DFT results

DFT-r2SCAN predicts that Ga3Co4Mg (R-3m, No. 166) has a formation energy per atom of -0.13 eV/atom.